- V_O–2F complex near the a-SiO₂/β-Ga₂O₃(2̄01) interface, depth 1.0 Å in β-Ga₂O₃ (from interface 1): r2SCAN (remark: one site in one model; shallow levels aren't counted) thermodynamically stable charge state with Fermi level at the valence band edge of β-Ga₂O₃ 1 e, stable charge state at E_F = CBM of β-Ga₂O₃ 0.00 e